Computed values

Within r2SCAN+rVV10, silicon dangling bond with two Si neighbors and one O neighbor, near the interface between Si(001) and HfSiO4 (0.6 Å into the Si from interface 2, the lower (001) face of Si against HfSiO4, total charge 0, reaction: Si• + H2 → Si-H + H) (remark: one path at one site in one model; the same calculation in HSE06 missed its lab check) is found to have a reaction energy from separated reactants to separated products of 1.14 eV.